{"formula": "HgZnCd3STe4", "sg": "P1", "xc": "PET-OMat-S+D3(BJ) (machine-learned potential)", "excess enthalpy over a mechanical mixture of I-4 HgZn4STe4 and I-4 HgCd4STe4 [meV per atom]": 0.518}